* tantalum(IV) sulfide (TaS₂), two-dimensional structure, double layer, 180° relative rotation, S facing a hollow of the other layer: PBE+D3(BJ) electronic DOS in a window of about ±0.2 eV centered on the Fermi energy 0.737 states/eV per atom, bilayer binding energy 0.543 J/m2